Task: estimate the PBEsol on r²SCAN geometries result for vacancy-mediated chromium diffusion in Mo1 N1 (Pnma, no. 62) (on Mo's site, paired with a vacancy of Mo, axes b < c < a).
Answer: local magnetic moment on Cr in the transition state 0.3 μ_B

Task: estimate the RPBE on r²SCAN geometries result for the Cr(Al) defect in Al1 Sc1 (Pm-3m, no. 221).
Answer: Cr site moment, m(Cr) 2.57 μ_B

Task: estimate the optB86b-vdW on r²SCAN geometries result for the Cr(Al) defect in Al1 Mo3 (Pm-3n, no. 223).
Answer: Cr site moment, m(Cr) 0.79 μ_B